DFT results

Task: estimate the HSE06 result for the N_{i} defect in 4H-SiC (4H polytype, charge +2, spin 1/2, about Cs symmetry, nucleus: C with 1 N at 1.27 Å and 2 Si at 1.90 Å, 1.27 Å from the atom with the most spin).
Answer: A_iso(¹³C) -26.2 MHz, dipolar ¹³C hyperfine coupling constant T (A∥ = a_iso + 2T) 21.1 MHz, Voronoi atomic spin population ρ 0.155 electrons, s-orbital spin population in the atom's PAW sphere -0.001 electrons and l = 1 component of the spin population in the atom's PAW sphere 0.085 electrons